1. CrCaP$_{2}$O$_{7}$ [#2], neutral Ca vacancy (VCa), periodic cell with 44 atoms: r2SCAN meta-GGA (remark: not the ground state) calculated energy separation between the highest filled and lowest empty states 0.252 eV